Simulation summary

Nb2Ni in Cmmm, Amm2 order | HSE06 (remark: doubtful: it includes the strain energy of another functional's geometry) | energy per atom referenced to the Fmmm atomic arrangement 116.9 meV/atom
Ru2In3Pb in Pmma | HSE06 (remark: doubtful: it includes the strain energy of another functional's geometry) | energy per atom referenced to the Fmmm atomic arrangement 8.230 meV/atom